DFT results

| crystal | case | theory | remark | log10 of the permeability in mol/(m s Pa) (dilute gas, 25 °C, median over 5 cells) | log10 of the permeability in mol/(m s Pa) (dilute gas, 200 °C, median over 5 cells) | log10 of the permeability in mol/(m s Pa) (dilute gas, 400 °C, median over 5 cells) | log10 of the permeability in mol/(m s Pa) (dilute gas, 900 °C, median over 5 cells) |
|---|---|---|---|---|---|---|---|
| borophosphosilicate glass (BPSG) with 3 B and 2 P atoms per 14 Si atoms (Si28B6P4O75 cell) | one Kr atom | transition-state theory on r²SCAN+rVV10 | not checked against measurements; the glass is a bond-switching model; uncertain by an order of magnitude or more; a real film may be far more permeable; in some cells counted from a lower form of the glass | -40.4 | -30.7 | -25.8 | -20.8 |